With r²SCAN, we obtain for a Ga atom (neighbours O at 1.90, 1.95, 1.95 and 2.04 Å; H at 1.70 Å; nearest metal Zn at 2.84 Å; 1.7 Å from the defect) at an O vacancy holding one H (charge +1; as H on metal; the missing O was bonded to 1 In, 1 Ga and 1 Zn; nearest metals Ga at 2.1 Å, Zn at 2.1 Å, In at 2.7 Å, Ga at 2.7 Å and Zn at 3.1 Å) in amorphous In-Ga-Zn oxide (In:Ga:Zn = 1:4:1) (remark: such values missed their lab check; a learned potential made the glass) a quadrupole coupling C_Q of ⁷¹Ga of 12.8 MHz and a field-gradient asymmetry η of 0.86.

With HSE06 on r2SCAN geometries, we obtain for a Ga atom (with a share of the trapped electrons; neighbours O at 1.86, 1.88 and 1.90 Å; nearest metal Ga at 2.43 Å; 1.55 Å from the defect) at an O vacancy holding one H (charge -1; as H on metal; the missing O was bonded to 3 Ga; nearest metals Ga at 1.5 Å, Ga at 1.5 Å, Ga at 1.8 Å, Ga at 3.3 Å and Ga at 3.5 Å) in amorphous Ga-Zn mixed oxide with a molar Ga-to-Zn ratio of 5:1 (remark: such values missed their lab check; a learned potential made the glass; metals trap two of the electrons) a quadrupole coupling C_Q of ⁷¹Ga of 18.2 MHz and a field-gradient asymmetry η of 0.42.

Calculations on a Ga atom (neighbours O at 1.81, 1.83, 1.88 and 2.07 Å; nearest metal Ga at 2.84 Å; 2.88 Å from the defect) at an O vacancy (charge +2; the missing O was bonded to 1 In and 2 Ga; nearest metals In at 2.3 Å, Ga at 2.5 Å, Ga at 2.9 Å, Ga at 3.1 Å and Ga at 3.3 Å) in amorphous In-Ga mixed oxide with a molar In-to-Ga ratio of 1:5 with HSE06 on r2SCAN geometries (remark: such values missed their lab check; a learned potential made the glass; includes a lasting rearrangement of the glass) yield a quadrupole coupling C_Q of ⁷¹Ga of 36.2 MHz and a field-gradient asymmetry η of 0.65.

Calculations on a Ga atom (bonded to 4 O at 1.79 to 1.89 Å) (the higher in coupling of 2 such) in amorphous Ga-Zn mixed oxide with a molar Ga-to-Zn ratio of 2:1 (quenched sample no. 3, free of defects) with r2SCAN with semicore states (remark: such values missed their lab check; a learned potential made the glass) yield a quadrupole coupling C_Q of ⁷¹Ga of -13.9 MHz.

With HSE06 on r2SCAN geometries, we obtain for a Ga atom (bonded to 4 O; 3.74 Å from the defect) at interstitial H (charge +1; as a hydroxyl; nearest metals Zn at 2.3 Å, Ga at 2.6 Å, Ga at 2.6 Å, Zn at 2.6 Å and Zn at 2.7 Å) in amorphous Ga-Zn mixed oxide with a molar Ga-to-Zn ratio of 1:1 (remark: such values missed their lab check; a learned potential made the glass) a quadrupole coupling C_Q of ⁷¹Ga of 15.3 MHz.

Calculations on a Ga atom (bonded to 6 O at 1.91 to 2.17 Å) in amorphous In-Ga mixed oxide with a molar In-to-Ga ratio of 1:2 (quenched sample no. 4, free of defects) with LAK on r2SCAN geometries (remark: such values missed their lab check; a learned potential made the glass) yield a quadrupole coupling C_Q of ⁷¹Ga of -6.2 MHz.

With LAK on r2SCAN geometries, we obtain for a Ga atom (bonded to 4 O; 3.63 Å from the defect) at an O vacancy (charge +2; the missing O was bonded to 1 In, 1 Ga and 1 Zn; nearest metals Zn at 2.7 Å, Zn at 2.7 Å, Ga at 2.8 Å, In at 3.1 Å and Ga at 3.6 Å) in amorphous oxide with a metal composition of In:Ga:Zn = 2:1:2 (remark: such values missed their lab check; a learned potential made the glass; includes a lasting rearrangement of the glass) a quadrupole coupling C_Q of ⁷¹Ga of 19.0 MHz.

With r2SCAN with semicore states, we obtain for a Ga atom (bonded to 5 O at 1.90 to 2.03 Å) in Ga2O3 with an amorphous structure (quenched sample no. 6, free of defects) (remark: such values missed their lab check; a learned potential made the glass) a quadrupole coupling C_Q of ⁷¹Ga of 17.1 MHz.